Simulation summary

Crystal, Symmetry, Case, Theory, Remark, Maximum spin magnetic moment on a single atom [μB]
PbMn2O6, "P-31m, no. 162", -, HSE06, not the ground state, 2.880
LiLa2FeO6, "R-3, no. 148", -, r2SCAN+rVV10, not the ground state, 2.448
Cd4Al15GeAs16S4, R3m, -, PBEsol, "doubtful: the moment doesn't fit the electron count, so bands are partly filled on this k-mesh", 0.101
two-layer pseudowollastonite (calcium metasilicate), "C2/c, no. 15", "Cr replacing Si (Cr_Si) (site 2 of 2), 1 in 6", PBEsol, doubtful: two programs disagree under PBEsol, 1.490
KSmPdO3, C2/m, "(100) surface, 6.3 Å film", HLE17, -, 5.255
TiVO4, I41md, -, HSE06, -, 0.990
NaRhF6, "Fm-3m, no. 225", "(0 0 1) surface, 8.3 Å film", r²SCAN, -, 1.100
Ca2CuFeO3S, P4/nmm, "(100) surface, 7.5 Å film", HSE06, -, 4.009